DFT results

orthorhombic Ti2Hf2CN3 (Pmm2), V(Ti)⁰ (next to 2 C and 4 N), 32-atom supercell, referenced to the pure elements by MACE-MPA-0 (machine-learned potential) => formation energy E_f 4.13 eV
Li4Cl3Br (C2/m), (010) surface, 3.6 Å film by DFT (PBE) (remark: doubtful: it includes the strain energy of another functional's geometry) => γ_surf 0.23 J m⁻²